First-principles data

[RPBE on rescaled r2SCAN geometries] tetragonal Ru2Al3 [#139], suspended (101)-oriented film, 0.66 nm in thickness,, 11 atomic layers, both faces Al-terminated and cut 0.58 Å above the next Al layer, 300 K, current along [010] (remark: not checked against measurements): width-normalised Sharvin conductance GSh/W = 4.51 G₀/nm, ballistic conductance per unit cross-sectional area = 0.522 ×10¹⁵ S/m², ballistic conductance per unit area normalised by its bulk value = 1.09, conductivity relative to bulk at the same constant relaxation time = 0.730
[RPBE on rescaled r2SCAN geometries] tetragonal niobium monophosphide [#109], suspended (100)-oriented film, 0.67 nm in thickness,, 4 atomic layers, with 2.6 F atoms/nm² adsorbed in an ordered layer on the top face, 300 K, current along [001] (remark: not checked against measurements): width-normalised Sharvin conductance GSh/W = 2.15 G₀/nm, ballistic conductance per unit cross-sectional area = 0.248 ×10¹⁵ S/m², ballistic conductance per unit area normalised by its bulk value = 9.41, conductivity relative to bulk at the same constant relaxation time = 7.88, ballistic conductance normalised by that of the bare film for the same transport direction = 0.905
[RPBE on rescaled r2SCAN geometries] Au [Fm-3m], free-standing 1.19 nm thick (111) film, 5 atomic layers, with 6.8 O atoms/nm² adsorbed in an ordered layer on the top face, 300 K, current along [1-21] (remark: not checked against measurements; partly reconstructed from the ideal cut): ballistic conductance per width G/W at -0.2 eV relative to the Fermi level = 9.67 G₀/nm, ballistic conductance per width G/W at -0.1 eV relative to the Fermi level = 9.80 G₀/nm, ballistic conductance per width G/W at +0.1 eV relative to the Fermi level = 9.22 G₀/nm, ballistic conductance per width G/W at +0.2 eV relative to the Fermi level = 9.34 G₀/nm
[r²SCAN] trigonal Ni2Al3 [#164], suspended (11-20)-oriented film, 0.4 nm in thickness,, 2 atomic layers, 300 K, current along [0001] (remark: not checked against measurements): width-normalised Sharvin conductance GSh/W = 5.26 G₀/nm, ballistic conductance per unit cross-sectional area = 1.02 ×10¹⁵ S/m², ballistic conductance per unit area normalised by its bulk value = 2.38, conductivity relative to bulk at the same constant relaxation time = 1.72
[r²SCAN] orthorhombic hafnium disilicide [#63], suspended (110)-oriented film, 0.83 nm in thickness,, 14 atomic layers, both faces Si-terminated and cut 0.38 Å above the next Si layer, 300 K, current along [1-10] (remark: not checked against measurements): ballistic conductance per width G/W at -0.2 eV relative to the Fermi level = 4.13 G₀/nm, ballistic conductance per width G/W at -0.1 eV relative to the Fermi level = 3.69 G₀/nm, ballistic conductance per width G/W at +0.1 eV relative to the Fermi level = 2.20 G₀/nm, ballistic conductance per width G/W at +0.2 eV relative to the Fermi level = 2.32 G₀/nm
[RPBE on rescaled r2SCAN geometries] Ta2N [P-3m1], free-standing 1.87 nm thick (01-11) film, 24 atomic layers, both faces Ta-terminated and cut 0.18 Å above the next N layer, 300 K, current along [2-1-10] (remark: not checked against measurements): ballistic conductance per width G/W at -0.2 eV relative to the Fermi level = 10.8 G₀/nm, ballistic conductance per width G/W at -0.1 eV relative to the Fermi level = 12.6 G₀/nm, ballistic conductance per width G/W at +0.1 eV relative to the Fermi level = 15.0 G₀/nm, ballistic conductance per width G/W at +0.2 eV relative to the Fermi level = 15.2 G₀/nm
[r²SCAN] AuAl2 [Fm-3m], free-standing 0.85 nm thick (110) film, 4 atomic layers, 300 K, current along [1-10] (remark: not checked against measurements): width-normalised Sharvin conductance GSh/W = 7.14 G₀/nm, ballistic conductance per unit cross-sectional area = 0.651 ×10¹⁵ S/m², ballistic conductance per unit area normalised by its bulk value = 0.914, conductivity relative to bulk at the same constant relaxation time = 0.649
[PBEsol on rescaled r2SCAN geometries] cubic Al2Sc [#227], suspended (100)-oriented film, 1.83 nm in thickness,, 19 atomic layers, both faces Al-terminated, 300 K, current along the less conductive in-plane <110> axis (remark: not checked against measurements): width-normalised Sharvin conductance GSh/W = 8.66 G₀/nm, ballistic conductance per unit cross-sectional area = 0.369 ×10¹⁵ S/m², ballistic conductance per unit area normalised by its bulk value = 0.677, conductivity relative to bulk at the same constant relaxation time = 0.473
[RPBE on rescaled r2SCAN geometries] TaN [Fm-3m], free-standing 0.78 nm thick (110) film, 5 atomic layers, 300 K, current along [001] (remark: not checked against measurements): ballistic conductance per width G/W at -0.2 eV relative to the Fermi level = 9.15 G₀/nm, ballistic conductance per width G/W at -0.1 eV relative to the Fermi level = 8.47 G₀/nm, ballistic conductance per width G/W at +0.1 eV relative to the Fermi level = 7.58 G₀/nm, ballistic conductance per width G/W at +0.2 eV relative to the Fermi level = 7.52 G₀/nm
[PBEsol on rescaled r2SCAN geometries] hexagonal titanium [#194], suspended (0001)-oriented film, 0.46 nm in thickness,, 2 atomic layers, 300 K, current along [1-100] (remark: not checked against measurements): width-normalised Sharvin conductance GSh/W = 8.58 G₀/nm, ballistic conductance per unit cross-sectional area = 1.45 ×10¹⁵ S/m², ballistic conductance per unit area normalised by its bulk value = 2.30, conductivity relative to bulk at the same constant relaxation time = 1.62, fraction of the ballistic conductance carried by the more conductive spin channel = 50 %
[r²SCAN] orthorhombic titanium monosilicide [#62], suspended (010)-oriented film, 1.45 nm in thickness,, 8 atomic layers, 300 K, current along [100] (remark: not checked against measurements): width-normalised Sharvin conductance GSh/W = 3.77 G₀/nm, ballistic conductance per unit cross-sectional area = 0.201 ×10¹⁵ S/m², ballistic conductance per unit area normalised by its bulk value = 0.843, conductivity relative to bulk at the same constant relaxation time = 0.479
[PBEsol on rescaled r2SCAN geometries] W [Im-3m], free-standing 1.12 nm thick (110) film, 5 atomic layers, with 7 O atoms/nm² adsorbed in an ordered layer on the top face, 300 K, current along [1-1-1] (remark: not checked against measurements): ballistic conductance per width G/W at -0.2 eV relative to the Fermi level = 11.5 G₀/nm, ballistic conductance per width G/W at -0.1 eV relative to the Fermi level = 11.6 G₀/nm, ballistic conductance per width G/W at +0.1 eV relative to the Fermi level = 13.6 G₀/nm, ballistic conductance per width G/W at +0.2 eV relative to the Fermi level = 13.7 G₀/nm